DFT results

Formula, Symmetry, System, Theory, Vacuum work function [eV]
Ni3AgAl4, P4/mmm, "(110) surface, 6.1 Å film", r²SCAN, 4.79